Task: estimate the r2SCAN meta-GGA result for ZrPd9Sb2 (P4/mmm).
Answer: lattice constant a 4.015 Å and lattice constant c 12.04 Å

Q: What does r2SCAN meta-GGA give for Cd incorporated on the Ge sublattice (Cd_Ge) in Ti5Ge3 (P63/mcm) (1 in 12)?
A: The lattice constant a is 7.576 Å, the lattice constant c is 5.225 Å, the mean distance from the doped site to its 11 nearest neighbours is 2.822 Å and the change in volume per atom is 1.341 %.